Calculated properties

Formula & Space group & Functional & Result \\
\hline
MgTe$_4$Y$_2$ & P$\bar{6}$m2, No. 187 & MS2 & hole eff. mass (directional harmonic avg.) 0.775 m_e \\
WAsBr & P-6m2 & r2SCAN+rVV10 & DOS within ~0.2 eV of E$_F$ 0.672 states/eV per atom \\